Computed values

Within DFT (PBEsol), ZrHfAs2S2 [#44] is found to have a heat of formation of -1.29 eV atom⁻¹.
YAg2Al2 [P4/nmm] was studied in DFT-LDA (remark: doubtful: it includes the strain energy of another functional's geometry), where its heat of formation equals -0.38 eV atom⁻¹.
Within vdW-DF-cx, Zn2SrK2Se4 [#12] (remark: doubtful: it includes the strain energy of another functional's geometry) is found to have a heat of formation of -1.18 eV atom⁻¹.
ZnMg3Cd2O6 [#8] was studied in DFT (r2SCAN) (remark: doubtful: it includes the strain energy of another functional's geometry), where its heat of formation equals -2.12 eV atom⁻¹.